Computed values

Compound & Symmetry & Case & Method & Result \\
\hline
Sr2AuAl & R3m, #160 & - & r2SCAN+rVV10 & shortest Au–Al distance 2.61 Å; shortest Sr–Au distance 3.32 Å; shortest Sr–Al distance 3.33 Å \\
CuHgSeBr & Pmma, #51 & fluorine atom occupying a selenium lattice site (F_Se) & hybrid DFT (HSE06) & (+/-) level relative to the valence band maximum 0.70 eV; (+/-) level's depth below the conduction band minimum 1.12 eV \\